{"formula": "C11b Cr2Al", "sg": "I4/mmm", "case": "Mo substituting for Cr, 25% Mo", "xc": "DFT (r2SCAN)", "lattice constant a [Å]": 3.005, "cell parameter along the c axis [Å]": 8.772, "mean dopant–neighbour distance over the 4 closest atoms [Å]": 2.450, "per-atom volume change ΔV/V0 [%]": 6.920}
{"formula": "Nb5Te4", "sg": "No. 87", "xc": "rev-vdW-DF2", "near-Fermi-level density of states (DOS, window half-width ≈ 0.4 eV) [states/eV per atom]": 0.651}
{"formula": "CaY2Te3", "case": "(010)-oriented film, about 9 Å thick, with Pb for the outermost Ca", "xc": "DFT (LDA)", "near-Fermi-level density of states (DOS, window half-width ≈ 0.2 eV) [states/eV per atom]": 0.712}
{"formula": "BaZrAs2O8", "sg": "No. 147", "case": "Sn incorporated on the As sublattice (SnAs), 1 in 6", "xc": "r²SCAN+D3(BJ)", "total magnetization of the cell [μ_B]": 1, "largest local magnetic moment (spin contribution) [μ_B]": 0.731}
{"formula": "LiSbS", "sg": "No. 11", "case": "Se incorporated on the S sublattice (SeS), 1 in 8", "xc": "SG4", "substitutional energy [eV]": 0.23}
{"formula": "Ta2WCo9", "sg": "No. 164", "xc": "hybrid DFT (HSE06)", "remark": "doubtful: it includes the strain energy of another functional's geometry", "formation enthalpy [eV/atom]": 0.33}
{"formula": "WPd5Cu4 (110)", "sg": "No. 123", "case": "7.9 Å film", "xc": "hybrid DFT (HSE06)", "remark": "doubtful: it includes the strain energy of another functional's geometry", "E_surf [J/m²]": 1.66}
{"formula": "Rh3Cu", "sg": "I4/mmm", "case": "(100) surface, 3.7 Å film", "xc": "PET-OMat-S (machine-learned potential)", "E_surf [J/m²]": 2.07}
{"formula": "CuHgSI", "sg": "No. 33", "xc": "hybrid DFT (HSE06)", "calculated band gap [eV]": 1.76}
{"formula": "SrZrSb2O8", "sg": "No. 65", "xc": "DFT (PBEsol)", "⟨ε∞⟩": 4.589, "directionally averaged long-wavelength refractive index": 2.142}
{"formula": "ordered Sr0.5Ca0.5SnTe2", "sg": "No. 10", "case": "Ga incorporated on the Sn sublattice (GaSn) (site 1 of 2), 1 in 8", "xc": "DFT (PBEsol)", "substitutional energy [eV]": 0.78}
{"formula": "SrLaIr4Ge4", "sg": "No. 123", "case": "neutral Ir-on-Ge antisite (IrGe) (site 1 of 2), 30-atom cell", "xc": "DFT (LDA)", "near-Fermi-level density of states (DOS, window half-width ≈ 0.4 eV) [states/eV per atom]": 0.406}
{"formula": "SrCuGaN", "sg": "P4/nmm", "case": "neutral Sr vacancy, 32-atom cell", "xc": "r²SCAN+SOC", "near-Fermi-level density of states (DOS, window half-width ≈ 0.4 eV) [states/eV per atom]": 0.225}
{"formula": "Hf2ZnC", "sg": "No. 166", "case": "neutral Hf vacancy (VHf), 28-atom cell", "xc": "r²SCAN+SOC", "near-Fermi-level density of states (DOS, window half-width ≈ 0.4 eV) [states/eV per atom]": 0.410}
{"formula": "Fe2Co2PtNi", "sg": "No. 164", "xc": "hybrid DFT (HSE06)", "calculated band gap [eV]": 0.00}
{"formula": "Ga3Al3P5As", "sg": "No. 3", "case": "neutral P-on-Al antisite (PAl) (next to 1 As and 3 P), 24-atom cell", "xc": "DFT (r2SCAN)", "remark": "doubtful", "total magnetization of the cell [μ_B]": 0.248, "largest local magnetic moment (spin contribution) [μ_B]": 0.042}
{"formula": "Cs2AgF4", "sg": "I4/mmm", "xc": "DFT (r2SCAN)", "formation enthalpy [eV/atom]": -2.30}
{"formula": "CdI2", "sg": "No. 166", "case": "isolated sheet, 1 layer", "xc": "HSE06+BSE", "binding energy of the first direct exciton [eV]": 1.140, "energy of the lowest optically active exciton [eV]": 2.965}
{"formula": "ScTiCu4Al2", "sg": "No. 141", "xc": "DFT (LDA)", "remark": "doubtful: it includes the strain energy of another functional's geometry", "formation enthalpy [eV/atom]": -0.39}
{"formula": "ordered Ga0.875Al0.125As", "sg": "No. 35", "case": "Ge incorporated on the As sublattice (GeAs) (site 1 of 4), 1 in 16", "xc": "DFT (PBEsol)", "remark": "doubtful", "substitutional energy [eV]": 1.04}
{"formula": "HfNb2Sb (001)", "sg": "No. 63", "case": "3.6 Å film", "xc": "AM05", "near-Fermi-level density of states (DOS, window half-width ≈ 0.2 eV) [states/eV per atom]": 1.242}
{"formula": "SrPdNiAl5", "sg": "No. 44", "xc": "DFT (PBEsol)", "near-Fermi-level density of states (DOS, window half-width ≈ 0.2 eV) [states/eV per atom]": 0.336, "G_Hill [GPa]": 50.93, "aggregate Young's modulus Y (VRH) [GPa]": 127.0, "VRH Poisson's ratio": 0.247, "longitudinal wave velocity of the polycrystalline aggregate [km s⁻¹]": 5.804, "transverse elastic wave velocity in the polycrystal [km s⁻¹]": 3.365}
{"formula": "LaPdZn", "sg": "No. 62", "case": "Hg incorporated on the Zn sublattice (HgZn), 1 in 8", "xc": "DFT (r2SCAN)", "lattice constant a [Å]": 7.182, "b-axis length [Å]": 4.489, "cell parameter along the c axis [Å]": 8.111, "mean dopant–neighbour distance over the 4 closest atoms [Å]": 2.864, "per-atom volume change ΔV/V0 [%]": 1.449}
{"formula": "V3Cr2", "sg": "I4/mmm", "case": "(001) surface, 14.5 Å film", "xc": "optB86b-vdW", "remark": "doubtful: it includes the strain energy of another functional's geometry", "E_surf [J/m²]": 2.96}